Computed values

r2SCAN+rVV10 predicts that N4NbTa2Zr [Cmmm, No. 65] (under an applied pressure of 3 GPa) has a computed band gap E_g of 0.00 eV.